Simulation summary

[LDA] monoclinic rhenium tungsten molybdenum telluride Re2WMoTe8 in No. 6 (remark: doubtful: it includes the strain energy of another functional's geometry): mixing energy relative to W3MoTe8 and Re3MoTe8 in the Pm structure = -7.961 meV/atom